Computed values

| crystal | symmetry | system | functional | remark | result | experiment |
|---|---|---|---|---|---|---|
| Rh3Y2Mg | P-3m1 | (10-10) facet, d_slab = 4.0 Å | DFT-r2SCAN | - | mean distance to the closest neighbouring atom 2.604 Å; slab thickness between the outermost nuclei 4.220 Å; minimum interatomic distance 2.492 Å | - |
| ZnTl2SiTe4 | I-42m | - | PET-OMat-S (machine-learned potential) | without LO-TO splitting | ω_max(Γ) 338 cm⁻¹ | - |
| CoMo5Nb6 | Immm | (0 0 1) facet, d_slab = 13.5 Å | DFT-HSE06 | - | computed band gap Eg 0.00 eV | - |
| AlPd6Ba2Sb | R-3m | (11-20) facet, d_slab = 10.3 Å | optB88-vdW | doubtful: the cell's symmetry or starting geometry may have kept it from a lower structure | vacuum work function 4.15 eV | - |
| La2YIn3Se5S | P1 | - | DFT-HSE06 | - | average bond length from Se to its 6 closest atoms 3.141 Å | - |
| In3AlAs3P | P4/mmm | - | DFT-PBEsol | - | mean atomic volume 21.0 A^3/atom | - |
| GaBa3O5 | I4/mcm | substitutional N on the O site (14-fold site), on 1 of 20 sublattice sites | DFT-r2SCAN | - | DOS within ~0.4 eV of EF 0.942 states/eV per atom | - |
| AlRu2Co2Ti3 | C2/m | - | DFT-PBEsol | - | net spin moment 0.10 μ_B/atom | - |
| Ge | P-3m1 | - | DFT-r2SCAN | doubtful: the cell may not be fully relaxed | lattice parameter along the a axis 3.988 Å; c-axis length 6.589 Å | - |
| InSnRbCl6 | P312 | - | DFT-PBEsol | - | mean atomic volume 33.3 A^3/atom | - |
| NbScP | Pnma | (0 1 0) facet, d_slab = 5.3 Å | DFT-PBEsol | - | DOS within ~0.2 eV of EF 0.857 states/eV per atom | - |
| BiInAg | Immm | (0 0 1) facet, d_slab = 11.7 Å | DFT-HSE06 | - | computed band gap Eg 0.00 eV | - |
| AgCo | P-3m1 | (10-10) facet, d_slab = 9.3 Å | PBEsol+DMFT | - | long-time d-shell moment in the paramagnet (maximum over sites) 1.435 μB; highest instantaneous on-site magnetic moment of the d electrons 1.814 μB; mass enhancement factor 3.657 | - |
| CaTi2O4 | Cmcm | Sb substituting for Ca, 1 in 6 | DFT (LDA) | doubtful: it includes the strain energy of another functional's geometry | substitution energy 6.90 eV | - |
| Ti5ZnSb2 | I4/mcm | - | r2SCAN+SOC | doubtful: it includes the strain energy of another functional's geometry | formation energy -0.51 eV atom⁻¹ | - |
| RaPo | Fm-3m | - | DFT-PBEsol | - | formation energy -1.43 eV atom⁻¹ | - |
| GaZnIr2 | P4/mmm | (1 1 0) facet, d_slab = 12.7 Å | HISS | - | computed band gap Eg 0.00 eV | - |
| FeV5C2 | Pmn21 | - | r2SCAN+rVV10 | - | formation energy -0.28 eV atom⁻¹ | - |
| Sc3As2S | P-3m1 | (10-10) surface, 13.1 Å film | optPBE-vdW | - | vacuum work function 4.10 eV | - |
| Ru12Zr2Si7 | P-6 | substitutional Hf on the Zr site (18-fold site), on 1 of 4 sublattice sites | vdW-DF3-opt2 | - | DOS within ~0.4 eV of EF 0.804 states/eV per atom | - |
| MnLi2F5 | P-1 | - | DFT-PBEsol | - | computed HOMO-LUMO gap 1.164 eV | - |
| HfTiSSe3 | Pm | sheet, 3 layers | HSE06+D3(BJ) | doubtful: this k-mesh is coarse for a metal | EA 5.29 eV | - |
| Al4Co2Ru3Ta | Amm2 | (0 1 0) facet, d_slab = 4.2 Å | DFT-HSE06 | doubtful | vacuum work function 4.50 eV | - |
| Al2InSc2N5 | Imm2 | neutral vacant Al site (site 2 of 2), supercell of 50 atoms | DFT-PBEsol | doubtful: the moment doesn't fit the electron count, so bands are partly filled on this k-mesh | total spin magnetic moment of the cell 1.255 μB; maximum local spin moment 0.188 μB | - |
| In5N2PAs2 | Cm | - | OFR2 | - | DOS within ~0.4 eV of EF 0.101 states/eV per atom | - |
| lead(IV) oxide | Pnnm | (0 1 0) facet, d_slab = 12.5 Å | DFT-HSE06 | - | computed band gap Eg 0.90 eV | bulk PbO2 (β, P42/mnm): optical gap 1.7 eV |
| Ga7P3As2Sb2 | Cm | neutral Sb on the P site (site 2 of 3), supercell of 42 atoms | DFT-r2SCAN | - | mean radial displacement of the defect's first coordination shell (positive outward) 0.193 Å; maximum change in position of a host atom 0.259 Å | - |
| SmN | Fm-3m | - | MACE-MPA-0 (machine-learned potential) | - | longitudinal wave velocity of the polycrystalline aggregate 5.892 km/s; speed of sound (shear waves, polycrystal) 3.534 km/s; elastic Debye temperature θD 459.0 K | - |
| BaCs2I4 | C2/m | - | LAK | doubtful: it includes the strain energy of another functional's geometry | formation energy -2.03 eV atom⁻¹ | - |
| AuBa2Se | Pmmn | - | PET-OMat-S (machine-learned potential) | - | mean atomic volume 38.0 A^3/atom | - |
| Sn3Pd12Ca | P4/mmm | substitutional Au on the Pd site (site 2 of 5), Au doping level: 4.17% | optB88-vdW | - | DOS within ~0.4 eV of EF 0.408 states/eV per atom | - |
| AgNiCaGe | P4/nmm | - | PET-OMat-S (machine-learned potential) | - | B0 53 GPa | - |